When Ag2ZnSiSeS3 [Cm] is calculated with r2SCAN+rVV10, the largest acousto-optic figure of merit for longitudinal sound is 8.89 10⁻¹⁵ s³/kg, the largest Brillouin figure n⁷p²/ρv is 796.2 10⁻⁹ m² s/kg, the change of the mean refractive index with pressure is 5.80 10⁻³ per GPa and the largest stress-optic coefficient is 53 per TPa.

We ran r2SCAN on SrAg2Sn2 [I4/mmm] and found that its density is 7.00 g/cm³, its energy above competing phases is -15 meV/atom and its states at Fermi level is 0.31 per eV per atom.

We ran r2SCAN on Mn4Co5Ga [R-3m] (wavelength: 300, thickness: 10) and found that its least plasma energy over polarisations is 0.72 eV, its ratio of the second-greatest to the greatest of the three principal plasma energies is 1, its reflectance at 300 nm is 57 %, its plasmonic quality −ε1/ε2 at 300 nm is 0.40, its lightness L* is 75 and its redness a* is -2.

We ran r2SCAN on CaSi6N8 [Imm2] and found that its electronic permittivity by r2SCAN is 4.26.

We ran r2SCAN on Ti3InO [Pm-3m] and found that its volume is 14.8 Å³ per atom.

We ran r2SCAN+rVV10 on Mg2NbN2 [P-3m1] and found that its shear modulus is 71 GPa and its Young's modulus is 181 GPa.

When ZrTeS [P3m1] is calculated with Boltzmann equation in r2SCAN+rVV10 (remark: without scattering by electrons), the ratio of the lattice thermal conductivity in r2SCAN with dispersion forces at 300 K in the best direction to that in the worst is 6.36, the lattice thermal conductivity in its worst direction at 300 K by the Boltzmann equation in r2SCAN is 1.91 W/(m K) and the mean lattice thermal conductivity at 300 K by the Boltzmann equation in r2SCAN is 8.74 W/(m K).

When L12 ScIr3 is calculated with the Boltzmann equation for a metal (r2SCAN, scaled by Ziman's formula, with PBEsol's spin-orbit correction), the phonon-limited resistivity at 77 K by Ziman's formula is 4.76 μΩ cm.

When fluorite-type PtGa2 is calculated with the Boltzmann equation for a metal (r2SCAN, scaled by Ziman's formula, with PBEsol's spin-orbit correction), the phonon-limited resistivity at 77 K by Ziman's formula in r2SCAN, with any correction for spin-orbit coupling is 2.40 μΩ cm.

We ran r2SCAN on KSrP [Pnma] and found that its formation energy is -0.92 eV per atom.

We ran linear response in r2SCAN on Y2Tc2C3 [C2/m] and found that its electron-phonon coupling λ is 0.47.

When CsO3 [P21/c] is calculated with r2SCAN+U, the bulk modulus is 16 GPa.

When the CaAu2 (112) surface [Imma] is calculated with r2SCAN+rVV10, the work function is 3.81 eV.

When Sc5SbSe4 [Immm] is calculated with r2SCAN+rVV10, the lowest plasma frequency of any direction is 3.98 eV, the highest plasma frequency of any direction is 5.21 eV, the plasma frequency along a is 4.51 eV, the plasma frequency along b is 5.21 eV, the plasma frequency along c is 3.98 eV and the root-mean-square Fermi velocity is 5.53 10⁵ m/s.

When Ti2CH [R-3m] is calculated with r2SCAN, the formation energy is -0.77 eV per atom.

When ScPdGa [Pnma] is calculated with r2SCAN, the spin polarisation of the current, negative for the minority spin is 0.00 %, the lowest plasma frequency of any direction is 3.56 eV, the highest plasma frequency of any direction is 5.57 eV, the resistivity times mean free path is 13.4 10⁻¹⁶ Ω m², the resistivity times mean free path, along the best axis is 9.5 10⁻¹⁶ Ω m² and the resistivity times mean free path, along the worst axis is 21.7 10⁻¹⁶ Ω m².